cubic ScZr6N8 (space group Fm-3m, no. 225), neutral point defect V_{N} (6-fold site), 30-site supercell, all Δμ = 0 relative to the elemental phases by HSE06 (remark: doubtful: it includes the strain energy of another functional's geometry) -> defect formation energy 4.08 eV
orthorhombic BaGa2Se4 (space group Cccm, no. 66), point defect S_{Se} (site 1 of 2), site fraction 1/16 by r²SCAN -> cell length a 6.282 Å, lattice parameter b 11.37 Å, cell length c 11.45 Å, ⟨d⟩ from the doped site to its 2 NNs 2.302 Å, relative change in mean atomic volume -0.666 %
triclinic Li3VOF5 (space group P1, no. 1), neutral point defect v_{Li} (site 1 of 3), supercell of 30 atoms by r²SCAN -> total spin magnetic moment of the cell 2 Bohr magnetons, maximum local spin moment 0.684 Bohr magnetons
cubic Ba4ScBi3O12 (space group Im-3m, no. 229), neutral point defect V_{Ba}, 40-site supercell, all Δμ = 0 relative to the elemental phases by HSE06 (remark: doubtful: it includes the strain energy of another functional's geometry) -> defect formation energy 6.16 eV
tetragonal YbCuAs2 (space group P4/nmm, no. 129), (100) slab, 5.8 Å thick layer by r²SCAN -> WF 4.48 eV
tetragonal TiV5Sb2 (space group P-4m2, no. 115), neutral point defect v_{V} (site 1 of 2), 32-site supercell, all Δμ = 0 relative to the elemental phases by r²SCAN -> defect formation energy 1.57 eV
Zr2CoNi3Ge3 (space group Amm2) by PET-OMat-S (machine-learned potential) -> Hill shear modulus 55.50 GPa, E_Hill 149.0 GPa, frequency of the highest optical mode at Γ in the computed cell 274.6 cm^-1, ν (Hill average) 0.342, polycrystalline longitudinal sound velocity 5.341 km s⁻¹, polycrystalline transverse sound velocity 2.615 km s⁻¹
monoclinic BaAg2SiSe2Te2 (space group C2, no. 5), (100) slab, 11.0 Å thick layer by r2SCAN+rVV10+SOC (remark: doubtful: it includes the strain energy of another functional's geometry) -> surface energy γ 0.37 J m-2